RbKBi2O4(100) surface (space group C2), slab thickness = 16.3 Å
functional: SevenNet-0 (machine-learned potential)
γ_surf: 0.37 J/m²

Ba2AgSbO6(100) surface (space group I4/m), slab thickness = 5.6 Å
functional: r2SCAN+D4
γ_surf: 1.11 J/m²

Mg4STe3 (space group Pmm2), neutral S vacancy, 32-atom cell
functional: r2SCAN
average displacement of first-nearest-neighbor atoms away from the defect site: -0.117 Å
maximum host-atom displacement: 0.308 Å

LaYGa2Al2 (space group P-3m1)
functional: HSE06
DOS near EF (about ±0.4 eV): 0.421 states/eV per atom

YH2Cl (space group P6/mmm), (11-20) surface, 15.2 Å film
functional: SCAN
remark: doubtful: it includes the strain energy of another functional's geometry
γ_surf: 0.58 J/m²

Co3Ni (space group Pm-3m), (111) surface, 6.0 Å film
functional: HSE06
remark: doubtful: it includes the strain energy of another functional's geometry
γ_surf: 1.71 J/m²

RbHS(010) surface (space group P2_1/m), slab thickness = 15.1 Å
functional: r2SCAN
γ_surf: 0.22 J/m²

HfTiZnGa (space group I-4m2)
functional: TM
DOS near EF (about ±0.2 eV): 0.794 states/eV per atom
mean Fermi velocity ⟨vF⟩: 3.244 10⁵ m/s

M'-type YTaO4, Pb replacing Y (Pb_Y), on 1 of 4 sublattice sites
functional: r2SCAN
substitutional energy: 8.39 eV

Cu3Au-type Ni3Sn, Hf replacing Sn (Hf_Sn), on 1 of 8 sublattice sites
functional: r2SCAN
DOS near EF (about ±0.4 eV): 0.745 states/eV per atom

HfZr2Ti3N6 (space group P2/m)
functional: r2SCAN
a-axis length: 5.415 Å
unit-cell edge length b: 3.134 Å
lattice parameter c: 7.664 Å

Sc4GaAl3N8 (space group Cm), P replacing N (P_N) (site 6 of 8), on 1 of 24 sublattice sites
functional: DD-r2SCANH
computed maximum gap around the Fermi energy: 4.265 eV
computed E_LUMO − E_HOMO: 4.265 eV

KAgF5(100) surface (space group C2/m), slab thickness = 12.7 Å
functional: HSE06
remark: doubtful: it includes the strain energy of another functional's geometry
γ_surf: 0.10 J/m²

CaNiRuGe2(100) surface (space group I-4m2), slab thickness = 4.0 Å
functional: optB86b-vdW
DOS near EF (about ±0.2 eV): 0.657 states/eV per atom

Ti6TaSiC4 (space group P-6m2), neutral C-site vacancy (V_C) (site 1 of 2), 48-atom simulation cell, with respect to the elemental phases
functional: PET-OMat-S (machine-learned potential)
formation energy: 2.38 eV

YCu4Zn2(100) surface (space group I4/mmm), slab thickness = 6.4 Å
functional: vdW-DF-cx
remark: doubtful: it includes the strain energy of another functional's geometry
γ_surf: 2.02 J/m²